Computed values

r²SCAN run on Sm₃TaO₇ (space group #20) (remark: signs depend on the cell's orientation) finished: second-order non-linear optical coefficient d14 = -0.16 pm/V